First-principles data

Crystal & Symmetry & System & Theory & Result & experiment \\
\hline
SiC & P$\bar{6}$m2 & - & r2SCAN+rVV10 & formation energy -0.27 eV per atom & SiC (3C, F-43m): formation enthalpy -62.7 kJ/mol (298 K) \\
Cd$_2$SiS$_4$ & I$\bar{4}$2m & - & DFT (r2SCAN) & electron effective mass 0.27 electron masses & - \\
AcCl$_3$ & P6$_3$/m & gap: HSE06, wavelength: 589, thickness: 500 & r2SCAN with independent particles and HSE06's gap, at 589 nm & refractive index at 589 nm, if that lies below the direct gap 1.84; birefringence at 589 nm, if that lies below the direct gap 0.032 & - \\
KNa2TaS4 & P-421c & - & the Bethe-Salpeter equation (on r2SCAN's bands) & binding energy of the lowest singlet exciton by the Bethe-Salpeter equation 0.912 eV; height of the first bright exciton above the lowest singlet 255 meV; separation of the lowest singlet from the first that isn't dark 158 meV; total oscillator strength of the first bright exciton 0.66 per nm³; best-polarised oscillator strength of the first bright exciton 2.0 per nm³; height of the lowest singlet exciton above the lowest triplet 140.1 meV & - \\
BSb & P63mc & - & hybrid DFT (HSE06) & theoretical band gap 1.33 eV & - \\
CaMg$_5$P$_4$ & P$\bar{3}$m1 & - & a calculation of effective masses (r2SCAN on HSE06's structure, without spin-orbit coupling) & mean hole mass in r2SCAN 0.44 mₑ; density-of-states mass of the electrons 2.23 mₑ; electron mass in the lightest direction 0.33 mₑ; electron mass in the heaviest direction 15.77 mₑ; electrons' distance to the next band at their edge 0.47 eV; density-of-states mass of the holes 0.64 mₑ & - \\
ZrBeSi & P63/mmc & - & DFT (r2SCAN) & phonon-limited resistivity at 300 K 14.5 μΩ cm & - \\
CaCu5-type YCu$_5$ & - & - & DFT (r2SCAN) & width of the hyperbolic range of photon energy 0.00 eV; chroma C* 10; lightness L* 83; redness a* 1; yellowness b* 10; least plasma energy over polarisations 4.90 eV & - \\